DFT results

TiNiSi4 (No. 166), uniaxial [11-20] strain of -1.5% by PET-OMat-S (machine-learned potential) => cell volume per atom 14.8 A^3/atom
InMnP (No. 129) by DFT (r2SCAN) => mean density of states in a window of roughly ±0.2 eV centred on EF 0.885 states/eV per atom
YPd2Zn (No. 225) by DFT-LDA => cell volume per atom 16.7 A^3/atom
CdHg2S3 (No. 44) by PET-OMat-S (machine-learned potential) => bulk modulus K 50 GPa
ZnGa2Te4 (R-3m) by r²SCAN+D3(BJ) => min. optical phonon freq. at Γ (imag. as negative) 18.64 cm^-1
ordered Cd0.4Zn0.6S0.6Te0.4 (No. 160) by DFT (PBEsol) (remark: without LO-TO splitting) => highest optical phonon frequency at Γ 322 cm^-1
BeMgCd2Te2Se2 (No. 35) by AM05 => cell volume per atom 27.7 A^3/atom
V4ZnCuC2 (P-6m2) by HISS => calculated bandgap energy 0.00 eV
ordered ZnSi0.75Ge0.25N2 (No. 1) by DFT (r2SCAN) => average high-frequency dielectric constant 4.943, static refractive index n(0) averaged over directions 2.223
ordered SrMgSi0.5Ge0.5 (No. 26) by optPBE-vdW => cell volume per atom 25.8 A^3/atom
Mg2CdSe3 (No. 9) by optPBE-vdW => ΔHf -1.10 eV/atom
ordered Mg0.5Cd0.5O (No. 160), under 4 GPa by DFT (r2SCAN) => calculated bandgap energy 1.24 eV